Calculated properties

* NiAu2Te2 (space group Ibam, #72): r²SCAN electrons per atom (filled shells, Te 5p) 4.3, band centre from the Fermi level (filled shells, Te 5p) -4.07 eV
* Ba2CoSi2O7 (space group C2/c): r2SCAN+U electrons per atom (filled shells, O 2p) 5.3, band centre from the valence band top (filled shells, O 2p) -3.21 eV
* C12H16N2O4S2 (space group P2_1, #4): r2SCAN+rVV10 nearest neighbours (O–S) 1.52 Å, nearest neighbours (C–S) 1.68 Å
* Ti5AgSb3 (space group P6_3/mcm, #193): r²SCAN volume 18.3 Å³ per atom
* (CH3NH3)2KRuBr6 (space group P-3m1, #164): HSE calculated least direct gap 2.05 eV
* Sr2InO3Br (space group P4/nmm, #129): r2SCAN+rVV10 electron density of states mass 0.36 m_e, effective density of conduction states at 300 K 5.5e+18 per cm³, distance to the next conduction band 0.33 eV, hole mass 0.87 m_e, hole density of states mass 2.2 m_e, effective density of valence states at 300 K 8.3e+19 per cm³
* YFe2GeSi (space group I4mm, #107): r²SCAN field gradient Vzz (Y) -1.10 ×10²¹ V/m², field gradient's asymmetry (Y) 0.00, field gradient Vzz (Fe) 0.93 ×10²¹ V/m², field gradient's asymmetry (Fe) 0.51, field gradient Vzz (Ge) 4.21 ×10²¹ V/m², field gradient's asymmetry (Ge) 0.00
* TiPd2Au (space group P4/mmm, #123): r²SCAN resistivity times mean free path along worst axis 16.8 ×10⁻¹⁶ Ω m²